Calculated properties

With PBEsol+DMFT, we obtain for TiVGe (space group P4/nmm, No. 129) a calculated electronic band gap of 0.00 eV.
Calculations on the (100) surface of Sr2CeO4 (space group Pbam) (12.1 Å film) with r2SCAN+D3(BJ) yield a calculated electronic band gap of 2.38 eV.